Simulation summary

We ran r2SCAN+D4 on Bi₂ZnO₃Cl₂ (space group Pnma, orthorhombic) and found that its magnetic moment per atom is 0.00 μB per atom.

When SbCl₃ (space group P6₃/m, hexagonal) is calculated with r²SCAN, the magnetic moment per atom is 0.00 μB per atom.